Simulation summary

- corundum (Al2O3), complex formed by an Al-site vacancy and a substitutional Hf impurity at the Al site, charge +1, spin 3/2, about C1 symmetry, nucleus: O with 4 Al at 1.85 to 2.09 Å, 2.31 Å from the atom with the most spin: DD-PBE0 on HSE06 geometries (remark: the ground state is unsure) isotropic ¹⁷O hyperfine coupling a -11.4 MHz, axial ¹⁷O hyperfine coupling b (A∥ = a + 2b) -7.12 MHz, quadrupole coupling eQVzz/h of ¹⁷O 3.28 MHz, net spin on the atom (in its Voronoi cell) 0.120 electrons
- monoclinic HfO2 (P21/c), vanadium (V, which isn't a vacancy) on Hf's site, charge 0, spin 1/2, about C1 symmetry, nucleus: O with 3 Hf at 2.14 to 2.25 Å and 1 V at 2.18 Å, 2.18 Å from the atom with the most spin: r2SCAN on HSE06 geometries (remark: in a test radical the isotropic part was over 25% off the all-electron value) isotropic ¹⁷O hyperfine coupling a 0.81 MHz, axial ¹⁷O hyperfine coupling b (A∥ = a + 2b) -2.78 MHz